First-principles data

monoclinic InAl4PAs4 (Cm)
functional: PET-OMAD-S (machine-learned potential)
formation energy from the elements: -0.40 eV/atom

rhombohedral Mg2CdSnS4 (R3m)
functional: LDA
formation energy from the elements: -1.00 eV/atom

rhombohedral Tl6Si5 (R-3c)
functional: LDA
remark: doubtful: it includes the strain energy of another functional's geometry
formation energy from the elements: 0.50 eV/atom

CuC4N3 (Ima2)
functional: GAM
remark: doubtful: it includes the strain energy of another functional's geometry
formation energy from the elements: 0.34 eV/atom

tetragonal Fr2NbSeCl5 (I4mm)
functional: HSE06
formation energy from the elements: -1.66 eV/atom

trigonal NaSnAs (P3m1)
functional: RPA@r2SCAN
formation energy from the elements: -0.40 eV/atom

TiNb3C2P2 (P3m1)
functional: PBEsol
formation energy from the elements: -0.98 eV/atom

orthorhombic Al5Bi2AsSe3 (Pmm2)
functional: PBEsol
formation energy from the elements: -0.35 eV/atom